Compound; System; Theory; Isotropic part of the ¹⁷O hyperfine tensor [MHz]; Uniaxial hyperfine constant b of the oxygen-17 nucleus (A∥ = a + 2b) [MHz]; Oxygen-17 quadrupole coupling constant (QCC) [MHz]; EFG asymmetry parameter η; Integrated spin magnetization in the atom's Voronoi volume [electrons]; s-projected spin magnetization within the atom's PAW sphere [electrons]
baddeleyite-type hafnium oxide; Lu-on-Hf substitution complexed with a Zr-on-Hf substitution, charge +1, spin 1, about C1 symmetry, nucleus: O with 2 Hf at 2.12 to 2.13 Å, 1 Zr at 2.17 Å and 1 O at 2.34 Å, 5.04 Å from the atom with the most spin; HSE06; -27.3; -36.8; -7.69; 0.23; 0.462; 0.010